First-principles data

r2SCAN+rVV10 predicts that orthorhombic CsPbBr3 (Pnma) has an averaged Cs self-IFC of 27 N/m, an averaged Pb self-IFC of 64 N/m and an averaged Br self-IFC of 37 N/m.